compound; space group; case; theory; result
Co21Ge2B6; Fm-3m; (100) surface, slab: large; DFT-r2SCAN; "ΔE_N* (r2SCAN) -1.40 eV; ΔE_O* (r2SCAN) -1.20 eV; E_ads(N) − E_ads(O) (r2SCAN) -0.201 eV"
Ta2BS; P63/mmc; (0001) surface, slab: large; DFT-r2SCAN; ΔE_N* (r2SCAN) -1.73 eV
Hf6 N5; #12; -; DFT-r2SCAN; ΔE_N* (r2SCAN) -3.75 eV
Fe1 Ir1 Mg1; #74; (001)-oriented surface, slab: large; DFT-r2SCAN; "ΔE_N* (r2SCAN) -0.77 eV; ΔE_O* (r2SCAN) -1.67 eV; E_ads(N) − E_ads(O) (r2SCAN) 0.90 eV"